Calculated properties

GFN1-xTB (tight binding) predicts that orthorhombic Ga5As4P (Imm2, orthorhombic) has a Debye temperature from elastic constants of 295.8 K. HSE06 predicts that monoclinic IrRhAl4 intermetallic (C2/m, monoclinic) has a Debye temperature from elastic constants of 532.4 K. PBEsol predicts that monoclinic barium strontium hafnium selenide BaSrHf3Se8 (Cm, monoclinic) has a Debye temperature from elastic constants of 168.2 K. PET-OMAD-S (machine-learned potential) predicts that Ga4Al3As7 (R3m) has a Debye temperature from elastic constants of 330.8 K. PBEsol gives BaLiCu2 (R3m) a Debye temperature from elastic constants of 177.5 K. PBEsol predicts that tetragonal TiAgZnGa intermetallic (P4mm, tetragonal) has a Debye temperature from elastic constants of 329.8 K. PBEsol predicts that trigonal Be3Zn3Se5Te (P3m1, trigonal) has a Debye temperature from elastic constants of 315.3 K. PBEsol gives orthorhombic hafnium titanium carbide Hf3TiC4 (Pmmm, orthorhombic) a Debye temperature from elastic constants of 591.9 K. SevenNet-l3i5 (machine-learned potential) predicts that rhombohedral Pd4Ag3Au intermetallic (R-3m, rhombohedral) has a Debye temperature from elastic constants of 248.0 K. PBEsol predicts that orthorhombic tantalum rhodium boride TaRh2B4 (Immm, orthorhombic) has a Debye temperature from elastic constants of 623.2 K. HSE06 predicts that rhombohedral magnesium scandium oxide MgSc2O (R-3m, rhombohedral) has a Debye temperature from elastic constants of 498.0 K. PBEsol gives orthorhombic NiCuGa intermetallic (Amm2, orthorhombic) a Debye temperature from elastic constants of 379.3 K. PBEsol predicts that tetragonal HfTiAu2 intermetallic (P4mm, tetragonal) has a Debye temperature from elastic constants of 280.8 K. PBEsol predicts that orthorhombic Mn4GaAl intermetallic (Cmmm, orthorhombic) has a Debye temperature from elastic constants of 588.6 K. r²SCAN gives rhombohedral calcium aluminum arsenide CaAl2As2 (R-3m, rhombohedral) a Debye temperature from elastic constants of 411.1 K. SevenNet-0 (machine-learned potential) predicts that orthorhombic InGa3SbAs3 (Amm2, orthorhombic) has a Debye temperature from elastic constants of 218.7 K. PBEsol predicts that monoclinic Cs2AcLaS3O (Pm, monoclinic) has a Debye temperature from elastic constants of 203.2 K. BEEF-vdW predicts that cubic VMo intermetallic (Pm-3m, cubic) has a Debye temperature from elastic constants of 399.8 K. PBEsol gives rhombohedral Ti2CAs (R-3m, rhombohedral) a Debye temperature from elastic constants of 402.4 K. PBEsol gives CdAu2Al (P4/mmm) a Debye temperature from elastic constants of 163.7 K. PBEsol predicts that monoclinic K2NiF2Br2 (C2/m, monoclinic) has a Debye temperature from elastic constants of 220.3 K. PBEsol gives Sr2SH2 (P-3m1) a Debye temperature from elastic constants of 350.8 K. PET-MAD-S 1.6 (machine-learned potential) predicts that orthorhombic indium gallium aluminum phosphide In2Ga4AlP7 (Imm2, orthorhombic) has a Debye temperature from elastic constants of 384.8 K. PBEsol gives In5P4Sb (Imm2) a Debye temperature from elastic constants of 266.2 K.